First-principles data

Q: What does r²SCAN-D4//ωB97X-D3(BJ) give for the reactant complex of the gas-phase ligand exchange Zr(N(CH3)2)4 + Zn(C2H5)2 → Zr(N(CH3)2)3(C2H5) + Zn(N(CH3)2)(C2H5) (spin-zero state) (remark: not checked against measurements)?
A: The enthalpy at 298 K relative to the separated reactants is -38.6 kJ/mol.

Task: estimate the PBE0-D3(BJ)//ωB97X-D3(BJ) result for the product complex of the gas-phase ligand exchange RhCl3 + In(CH3)3 → Rh(CH3)Cl2 + In(CH3)2Cl (singlet) (remark: not checked against measurements; a ground state's spin is unsure).
Answer: enthalpy at 298 K relative to the separated reactants -306.9 kJ/mol

Task: estimate the PBE0-D3(BJ)//ωB97X-D3(BJ) result for the pre-reaction complex of the gas-phase protolysis Al(C2H5)2Cl + HCl → Al(C2H5)Cl2 + C2H6 (spin-zero state) (remark: not checked against measurements).
Answer: enthalpy at 298 K relative to the separated reactants -31.7 kJ/mol

Task: estimate the PBE0-D3(BJ)//ωB97X-D3(BJ) result for the reactant complex of the gas-phase ligand exchange IrF6 + Al(N(CH3)2)3 → Ir(N(CH3)2)F5 + Al(N(CH3)2)2F (spin multiplicity 4) (remark: not checked against measurements; spin-contaminated; strong spin-orbit coupling is left out).
Answer: enthalpy at 298 K relative to the separated reactants -361.0 kJ/mol

Task: estimate the r²SCAN-D4//ωB97X-D3(BJ) result for the pre-reaction complex of the gas-phase ligand exchange Pt(CH3)Cl(CO)2 + Al(CH3)3 → Pt(CH3)2(CO)2 + Al(CH3)2Cl (spin-zero state) (remark: not checked against measurements).
Answer: enthalpy at 298 K relative to the separated reactants -49.4 kJ/mol

Q: What does ωB97M-V//ωB97X-D3(BJ) give for an intermediate of the gas-phase ligand exchange WH2Cl4 + BH3 → WH3Cl3 + BH2Cl (singlet, with both the old and the new bonds) (remark: not checked against measurements)?
A: The enthalpy at 298 K relative to the separated reactants is -121.2 kJ/mol.

Task: estimate the PBE0-D3(BJ)//ωB97X-D3(BJ) result for an intermediate of the gas-phase ligand exchange Ga(CH3)3 + Al(N(CH3)2)3 → Ga(N(CH3)2)(CH3)2 + Al(N(CH3)2)2(CH3) (in the singlet state, with the new bonds and those yet to be cleaved) (remark: not checked against measurements).
Answer: enthalpy at 298 K relative to the separated reactants -110.8 kJ/mol

Task: estimate the r²SCAN-D4//ωB97X-D3(BJ) result for the reactant complex of the gas-phase ligand exchange ZrH3Cl + BH3 → ZrH4 + BH2Cl (singlet) (remark: not checked against measurements).
Answer: enthalpy at 298 K relative to the separated reactants -259.0 kJ/mol

Task: estimate the PW6B95-D3(BJ)//ωB97X-D3(BJ) result for the reactant complex of the gas-phase protolysis TaH2(CH3O)Cp2 + CH3OH → TaH(CH3O)2Cp2 + H2 (singlet) (remark: not checked against measurements).
Answer: enthalpy at 298 K relative to the separated reactants -43.2 kJ/mol

Q: What does PBE0-D3(BJ)//ωB97X-D3(BJ) give for the pre-reaction complex of the gas-phase protolysis Ta(CH3O)3Cl2 + CH3OH → Ta(CH3O)4Cl + HCl (spin-zero state) (remark: not checked against measurements)?
A: The enthalpy at 298 K relative to the separated reactants is -70.3 kJ/mol.

Q: What does r²SCAN-D4//ωB97X-D3(BJ) give for the pre-reaction complex of the gas-phase ligand exchange SiBr4 + AlI3 → SiBr3I + AlBrI2 (spin-zero state) (remark: not checked against measurements)?
A: The enthalpy at 298 K relative to the separated reactants is -18.5 kJ/mol.

Task: estimate the PBE0-D3(BJ)//ωB97X-D3(BJ) result for an intermediate complex in the gas-phase addition reaction of OsO4 with BCl3 giving OsO3(BCl2O)Cl (in the singlet state, with the new bonds and those yet to be cleaved) (remark: not checked against measurements).
Answer: enthalpy at 298 K relative to the separated reactants 26.3 kJ/mol